{"compound": "rhombohedral BiFeO3", "method": "r2SCAN+U", "shear modulus G [GPa]": 45, "E [GPa]": 118}
{"compound": "cubic ordered ZnSe0.875S0.125", "space_group": "No. 216", "method": "HSE", "cell volume per atom [A^3/atom]": 23}
{"compound": "tetragonal La2OY2", "space_group": "No. 123", "method": "r²SCAN", "elongation of the Wulff shape": 1.04, "ECS flatness": 1, "relative area of the most exposed facet family in the Wulff construction [%]": 32, "surface energy weighted by Wulff facet area fractions [J/m²]": 0.973, "ΔE_f (5 nm particle) [eV atom⁻¹]": -1.024, "Wadell sphericity of the Wulff polyhedron": 0.95}
{"compound": "orthorhombic ClSSr", "space_group": "No. 71", "method": "r²SCAN", "density ρ [g cm⁻³]": 3.10, "ΔE vs. competing phases [meV/atom]": 16, "cohesive energy (E_coh) [eV atom⁻¹]": 4.25}
{"compound": "AgAl3As2Se2", "space_group": "P-4m2", "system": "(001) surface", "method": "the study of adsorption in HSE06+D4 (starting from r2SCAN's structures)", "ΔE_ads of H (HSE06-D4) [eV]": 1.61}
{"compound": "hexagonal Mn2Mo3O8", "space_group": "No. 186", "system": "Va_Mo× center, Mo-rich", "method": "r²SCAN", "ΔE_f [eV]": 3.5}
{"compound": "triclinic As12Ge8IrP4Zn7", "space_group": "No. 1", "method": "HSEsol", "E_f [eV atom⁻¹]": -0.2}
{"compound": "GeSb4S7", "space_group": "P-3m1", "method": "HSE", "calculated minimum vertical gap between the valence and conduction bands [eV]": 0.82, "calculated band gap with SOC [eV]": 0.73}
{"compound": "orthorhombic Fe7Ta2", "space_group": "No. 69", "system": "(110) facet", "method": "r²SCAN", "surface formation energy [J/m²]": 2.7}
{"compound": "cubic AlZr3", "space_group": "No. 221", "method": "r²SCAN", "total magnetic moment per atom [μB/atom]": 0.0}
{"compound": "Sc3CuGa2", "space_group": "Cmcm", "method": "r²SCAN", "surface energy γ of the lowest-energy face in its most stable termination [J/m²]": 1.11}
{"compound": "rhombohedral Ge2Se3", "space_group": "No. 166", "method": "HSE06+D3", "calculated E_g [eV]": 0.0, "experiment": "Ge2Se3 (amorphous): optical gap = 1.8 eV"}